Simulation summary

C (Fd-3m), Ni_C center by DD-RSH-CAM (remark: less sure for a partly filled d or f shell; this method missed its lab check) → (−/2−) level relative to the valence band maximum 4.78 eV, (−/2−) level's depth below the conduction band minimum 0.78 eV